According to r²SCAN, the (101) surface of Ba2CuOsO6 [I4/mmm] has a WF of 3.45 eV.